Simulation summary

Crystal	Space group	Functional	⟨dNN⟩ (Hg site, 4-fold coordination) [angstrom]
Hg₅Zn₃S₄Se₄	Cm, no. 8	r2SCAN	2.603
Cd₂Hg₆S₇Se	Cm, no. 8	PBEsol	2.566
HgMn₂O₄	C2/c, no. 15	PBE	2.249
MgHg₃ZnTe₅	Cm, no. 8	PBEsol	2.819
ordered HgSe₀.₄Te₀.₆	Cm, no. 8	PBE	2.817
MgCd₂HgTe₄	Cm, no. 8	PBE	2.882
ordered Mg₀.₃₇₅Hg₀.₆₂₅O	Pm, no. 6	PBE	2.295
Hg₄SSe₂Te	Pm, no. 6	PBE	2.734
HgP2	P21/c	r2SCAN	2.575